According to LC-ωPBE-D3(BJ)/SMD//B3LYP-D4, aqueous Ti-O scission with HF₂⁻ as the etching species (Ti(OH)₂F-OTi(OH)₃ cluster for TiO₂) (3 additional explicit H₂O, etchant at 1 mol L⁻¹, path starting with binding of the new group at the metal center) (remark: this method missed its lab check; includes the metal's uptake of water; the metal may hold too few waters; forms with a further bridge, which can be much lower, were left out) has a free energy of the pre-reaction complex with respect to the isolated reactants at 25 °C of 8.5 kJ mol⁻¹, a G(TS1) − G(separated reactants) for Ti–F bond formation with H transfer at 25 °C of 17.9 kJ mol⁻¹, a ΔG for forming the first intermediate, with the bond unbroken and a new non-water ligand on the metal, from the separate reactants at 25 °C of -35.6 kJ mol⁻¹, a Gibbs energy of the Ti–F bond-forming transition state (TS2) at 25 °C measured from the reactants at infinite separation of -6.2 kJ mol⁻¹, a Gibbs free energy change at 25 °C from the separated reactants to the second intermediate, with the bond intact and a new non-water ligand on the metal center of -57.3 kJ mol⁻¹ and a ΔG(separated reactants → Ti-O cleavage TS3) at 25 °C of -3.4 kJ mol⁻¹.

At the ωB97M-V/C-PCM//B3LYP-D4 level, the aqueous cleavage of the Si-O bond of Si(NH2)(OH)2-OSiH3 (a cluster model of silicon oxynitride) by HF (3 further explicit waters, etchant at 1 mol/L, associative path) (remark: this method missed its lab check) shows a free energy of the pre-reaction complex with respect to the isolated reactants at 25 °C of 6.7 kJ mol⁻¹, a relative Gibbs energy of TS1 (Si-F formation, 25 °C, separated reactants taken as zero) of 17.3 kJ mol⁻¹, a ΔG(INT1, adduct) at 25 °C relative to separated reactants of -40.8 kJ mol⁻¹, a Gibbs energy of the Si–O bond-forming transition state (TS2) at 25 °C measured from the reactants at infinite separation of 3.2 kJ mol⁻¹, a Gibbs energy ΔG of the 2nd intermediate (addition complex) relative to the infinitely separated reactants at 25 °C of -1.9 kJ mol⁻¹ and a G_rel of the 3rd TS (3 H transfers, T = 25 °C, separated reactants as reference) of 38.8 kJ mol⁻¹.

According to LC-ωPBE-D3(BJ)/SMD//B3LYP-D4, Si-Si bond scission by HF₂⁻(aq) across the SiF-Si dimer of the H-passivated Si9 cage cut from Si(100) to model silicon (associative attack at 1 molar etchant, with 3 more water molecules included explicitly) (remark: this method missed its lab check) has a free energy of the pre-reaction complex with respect to the isolated reactants at 25 °C of 32.7 kJ mol⁻¹, a relative Gibbs energy of TS1 (Si-F formation, 25 °C, separated reactants taken as zero) of 52.6 kJ mol⁻¹, a ΔG(INT1, adduct) at 25 °C relative to separated reactants of 40.5 kJ mol⁻¹, a relative Gibbs energy of TS2 (Si-Si cleavage, 25 °C, separated reactants = 0) of 61.5 kJ mol⁻¹, a Gibbs free energy of the second intermediate (bond cleaved, new group on the central atom) relative to the separated reactants at 25 °C of 65.9 kJ mol⁻¹ and a Gibbs free energy of the third transition state (Si–O bond formation with 2 H transfers) relative to the separated reactants at 25 °C of 76.9 kJ mol⁻¹.

According to LC-ωPBE-D3(BJ)/SMD//B3LYP-D4, the aqueous cleavage of the Si-H bond of Si(SiH3)(CH3)(OH)-H (a cluster model of silicon with carbon) by F⁻ (associative attack at 1 molar etchant, with 3 more water molecules included explicitly) (remark: this method missed its lab check) has a free energy of the pre-reaction complex with respect to the isolated reactants at 25 °C of 23.3 kJ mol⁻¹, a ΔG(INT1, adduct) at 25 °C relative to separated reactants of 53.0 kJ mol⁻¹, a ΔG of TS2 vs. separated reactants (Si–H cleavage, 25 °C) of 94.3 kJ mol⁻¹, a Gibbs free energy of the second intermediate (bond cleaved, new group on the central atom) relative to the separated reactants at 25 °C of 77.1 kJ mol⁻¹ and a G(product complex) − G(separated reactants) at 25 °C of -45.7 kJ mol⁻¹.

At the ωB97M-V/SMD//B3LYP-D4 level, the aqueous cleavage of the Si-Si bond of Si(SiH3)(OH)F-SiH3 (a cluster model of silicon) by HF (3 further explicit waters, etchant at 1 mol/L, associative path) (remark: this method missed its lab check) shows a free energy of the pre-reaction complex with respect to the isolated reactants at 25 °C of 19.9 kJ mol⁻¹, a free energy of activation from the separated reactants to the first transition state at 25 °C (Si–F bond formation with 2 hydrogen transfers) of 31.7 kJ mol⁻¹, a ΔG(INT1, adduct) at 25 °C relative to separated reactants of 23.2 kJ mol⁻¹, a relative Gibbs energy of TS2 (Si-Si cleavage, 25 °C, separated reactants = 0) of 74.7 kJ mol⁻¹, a Gibbs free energy of the second intermediate (bond cleaved, new group on the central atom) relative to the separated reactants at 25 °C of 61.2 kJ mol⁻¹ and a G(product complex) − G(separated reactants) at 25 °C of -110.6 kJ mol⁻¹.

According to ωB97M-V/SMD//B3LYP-D4, the oxidation of the Si–Si bond in the silicon cluster model Si(SiH₃)₂F-SiH₃ by HO₂⁻ in aqueous solution (reactants plus 3 explicit H2O, etchant conc. 1 M, multistep oxidative route) (remark: this method missed its lab check) has a free energy of the pre-reaction complex with respect to the isolated reactants at 25 °C of 19.0 kJ mol⁻¹, a ΔG(INT1, adduct) at 25 °C relative to separated reactants of 13.9 kJ mol⁻¹, a Gibbs energy of the second transition state relative to the separated reactants (Si-O forms and Si-O breaks, 25 °C) of 18.9 kJ/mol, a Gibbs energy of the second intermediate relative to the separated reactants (with the bond whole, 25 °C) of 9.5 kJ/mol, a Gibbs energy of the third transition state relative to the separated reactants (Si-O forms and Si-O breaks, 25 °C) of 16.0 kJ/mol and a Gibbs free energy of the third intermediate (adduct) relative to the separated reactants at 25 °C of -32.4 kJ mol⁻¹.

At the LC-ωPBE-D3(BJ)/SMD//B3LYP-D4 level, the breaking of the Si-O bond in a cluster model of SiO₂, Si(OH)F₂-OSiH₃, on reaction with H₂SO₄ in the aqueous phase (with 3 extra water molecules treated explicitly, 1 mol L⁻¹ preassembled etchant, via an associative pathway) (remark: this method missed its lab check) shows a free energy of the pre-reaction complex with respect to the isolated reactants at 25 °C of 19.0 kJ mol⁻¹, a relative Gibbs energy of TS1 (Si-O formation, 25 °C, separated reactants taken as zero) of 41.7 kJ mol⁻¹, a ΔG(INT1, adduct) at 25 °C relative to separated reactants of 36.5 kJ mol⁻¹, a Gibbs energy ΔG of the 2nd intermediate (addition complex) relative to the infinitely separated reactants at 25 °C of 66.3 kJ mol⁻¹, a ΔG(separated reactants → Si-O cleavage TS3) at 25 °C of 75.2 kJ mol⁻¹ and a G(product complex) − G(separated reactants) at 25 °C of 47.1 kJ mol⁻¹.

At the ωB97M-V/SMD//B3LYP-D4 level, the aqueous cleavage of the Si-O bond of Si(OH)-O at a corner of the prism Si6O9, on the edge between its two triangles, whose other corners bear H (a cluster model of SiO2) by acid hydrolysis with H3O⁺ (3 further explicit waters, etchant at 1 mol/L, associative path) (remark: this method missed its lab check; probably too high, as the hydronium must stay beside the bond) shows a free energy of the pre-reaction complex with respect to the isolated reactants at 25 °C of 35.2 kJ mol⁻¹, a relative Gibbs energy of TS1 (Si-O formation, 25 °C, separated reactants taken as zero) of 77.7 kJ mol⁻¹, a ΔG(INT1, adduct) at 25 °C relative to separated reactants of 75.7 kJ mol⁻¹, a ΔG of TS2 vs. separated reactants (H transfer, 25 °C) of 99.0 kJ mol⁻¹, a Gibbs energy ΔG of the 2nd intermediate (addition complex) relative to the infinitely separated reactants at 25 °C of 98.6 kJ mol⁻¹ and a G(product complex) − G(separated reactants) at 25 °C of 44.6 kJ mol⁻¹.

According to r²SCAN-D4/SMD//B3LYP-D4, the SiF₃-OB(OH)₂ + H₃O⁺ acid hydrolysis reaction in water (Si-O cleavage, borosilicate glass cluster model) (associative attack at 1 molar etchant, with 3 more water molecules included explicitly) (remark: this method missed its lab check; probably too high, as the hydronium must stay beside the bond) has a free energy of the pre-reaction complex with respect to the isolated reactants at 25 °C of 31.0 kJ mol⁻¹, a ΔG(INT1, adduct) at 25 °C relative to separated reactants of 36.7 kJ mol⁻¹, a Gibbs energy of the Si–O bond-forming transition state (TS2) at 25 °C measured from the reactants at infinite separation of 64.6 kJ mol⁻¹, a Gibbs energy ΔG of the 2nd intermediate (addition complex) relative to the infinitely separated reactants at 25 °C of 48.4 kJ mol⁻¹, a Gibbs free energy of the third intermediate (adduct) relative to the separated reactants at 25 °C of 46.3 kJ mol⁻¹ and a Gibbs energy ΔG of the fourth TS (silicon–oxygen bond cleavage and hydrogen transfer) relative to the separate reactants at 25 °C of 54.4 kJ mol⁻¹.

At the PBE0-D3(BJ)/SMD//B3LYP-D4 level, the aqueous cleavage of the Si-N bond of Si(OH)3-NH2 (a cluster model of silicon nitride) by acid hydrolysis with H3O⁺ (2 further explicit waters, etchant at 1 mol/L, associative path) (remark: this method missed its lab check) shows a free energy of the pre-reaction complex with respect to the isolated reactants at 25 °C of -25.2 kJ mol⁻¹, a relative Gibbs energy of TS1 (Si-O formation, 25 °C, separated reactants taken as zero) of -12.2 kJ mol⁻¹, a ΔG(INT) vs. separated reactants (adduct, 25 °C) of -24.6 kJ mol⁻¹, a relative Gibbs energy of TS2 at 25 °C (Si-N cleavage and 4 H transfers, separated reactants set to zero) of 5.0 kJ mol⁻¹ and a G(product complex) − G(separated reactants) at 25 °C of -85.9 kJ mol⁻¹.

At the PBE0-D3(BJ)/SMD//B3LYP-D4 level, wet-chemical Si-Si bond oxidation by aqueous peracetic acid in a SiH₂(OH)-Si(OH)₃ cluster representing silicon (reactants plus 3 explicit H2O, etchant conc. 1 M, multistep oxidative route) (remark: this method missed its lab check) shows a free energy of the pre-reaction complex with respect to the isolated reactants at 25 °C of 3.9 kJ mol⁻¹, a relative Gibbs energy of TS1 (Si-O formation, 25 °C, separated reactants taken as zero) of 70.6 kJ mol⁻¹, a ΔG(INT) vs. separated reactants (bond intact, 25 °C) of 57.5 kJ mol⁻¹, a ΔG‡ of TS2 measured from the separated reactants at 25 °C (Si–O formation with Si–Si and O–O scission) of 57.1 kJ mol⁻¹ and a G(product complex) − G(separated reactants) at 25 °C of -561.7 kJ mol⁻¹.

At the ωB97M-V/C-PCM//B3LYP-D4 level, the cleavage of the Ge–Si bond by aqueous F⁻ in the Ge(SiH₃)F₂-SiH₃ cluster model of SiGe (associative attack at 1 molar etchant, with 3 more water molecules included explicitly) (remark: this method missed its lab check) shows a free energy of the pre-reaction complex with respect to the isolated reactants at 25 °C of 22.4 kJ mol⁻¹, a relative Gibbs energy of TS1 (Ge-F formation, 25 °C, separated reactants taken as zero) of 27.2 kJ mol⁻¹, a ΔG(INT1, adduct) at 25 °C relative to separated reactants of -0.1 kJ mol⁻¹, a Gibbs energy of the Ge–O bond-forming transition state (TS2) at 25 °C measured from the reactants at infinite separation of 52.5 kJ mol⁻¹, a Gibbs energy ΔG of the 2nd intermediate (addition complex) relative to the infinitely separated reactants at 25 °C of 49.4 kJ mol⁻¹ and a ΔG(separated reactants → Ge-Si cleavage TS3) at 25 °C of 121.6 kJ mol⁻¹.

According to PBE0-D3(BJ)/SMD//B3LYP-D4, the aqueous cleavage of the Si-N bond of Si(NHSiH3)F2-NHSiH3 (a cluster model of silicon nitride) by HF2⁻ (3 further explicit waters, etchant at 1 mol/L, associative path) (remark: this method missed its lab check) has a free energy of the pre-reaction complex with respect to the isolated reactants at 25 °C of 24.9 kJ mol⁻¹, a relative Gibbs energy of TS1 (Si-F formation, 25 °C, separated reactants taken as zero) of 34.5 kJ mol⁻¹, a ΔG(INT1, adduct) at 25 °C relative to separated reactants of 1.8 kJ mol⁻¹, a relative Gibbs energy of TS2 (2 H transfers, 25 °C, separated reactants = 0) of 16.8 kJ mol⁻¹, a Gibbs energy ΔG of the 2nd intermediate (addition complex) relative to the infinitely separated reactants at 25 °C of 10.0 kJ mol⁻¹ and a relative Gibbs energy of the third transition state (Si-F bond formation, 25 °C, separated reactants = 0) of 30.2 kJ mol⁻¹.

According to DLPNO-CCSD(T)/CBS//B3LYP-D4 plus ωB97M-V/SMD solvation, the aqueous cleavage of the Si-O bond of SiH(OH)2-OSiH3 (a cluster model of hydrogen silsesquioxane) by OH⁻ (3 further explicit waters, etchant at 1 mol/L, associative path) (remark: this method missed its lab check) has a free energy of the pre-reaction complex with respect to the isolated reactants at 25 °C of -13.0 kJ mol⁻¹, a relative Gibbs energy of TS1 (Si-O formation, 25 °C, separated reactants taken as zero) of 41.1 kJ mol⁻¹, a ΔG(INT) vs. separated reactants (adduct, 25 °C) of 7.2 kJ mol⁻¹, a ΔG of TS2 vs. separated reactants (Si–O cleavage, 25 °C) of 19.8 kJ mol⁻¹ and a G(product complex) − G(separated reactants) at 25 °C of -10.7 kJ mol⁻¹.

At the ωB97M-V/SMD//B3LYP-D4 level, Si–O bond cleavage in SiH(OSiH₃)₂–OSiH₃ (hydrogen silsesquioxane cluster model) by HF with H₃O⁺ in aqueous solution (with 3 extra water molecules treated explicitly, 1 mol L⁻¹ preassembled etchant, via an associative pathway) (remark: this method missed its lab check) shows a free energy of the pre-reaction complex with respect to the isolated reactants at 25 °C of 37.2 kJ mol⁻¹, a free energy of activation from the separated reactants to the first transition state at 25 °C (Si–F bond formation with 3 hydrogen transfers) of 75.0 kJ mol⁻¹, a ΔG(INT1, adduct) at 25 °C relative to separated reactants of 49.6 kJ mol⁻¹, a Gibbs energy ΔG of the 2nd intermediate (addition complex) relative to the infinitely separated reactants at 25 °C of 51.1 kJ mol⁻¹ and a G(product complex) − G(separated reactants) at 25 °C of 22.4 kJ mol⁻¹.

According to ωB97M-V/SMD//B3LYP-D4, the aqueous cleavage of the Si-C bond of Si(OH)3-CH3 (a cluster model of a low-k organosilicate) by HF2⁻ (3 further explicit waters, etchant at 1 mol/L, associative path) (remark: this method missed its lab check) has a free energy of the pre-reaction complex with respect to the isolated reactants at 25 °C of 10.7 kJ mol⁻¹, a relative Gibbs energy of TS1 (Si-F formation, 25 °C, separated reactants taken as zero) of 69.2 kJ mol⁻¹, a ΔG(INT) vs. separated reactants (adduct, 25 °C) of 40.5 kJ mol⁻¹, a ΔG‡(TS2) with respect to the separated reactants for Si–C scission with H transfer at 25 °C of 148.9 kJ mol⁻¹ and a G(product complex) − G(separated reactants) at 25 °C of -93.7 kJ mol⁻¹.